{"formula": "RbPt2S3", "sg": "R-3m", "xc": "G0W0@r2SCAN (with r2SCAN's spin-orbit coupling added)", "theoretical G0W0+SOC direct band gap [eV]": 2.15, "lowest direct bandgap relative to the fundamental bandgap (one-shot GW with spin-orbit interaction) [eV]": 0.00}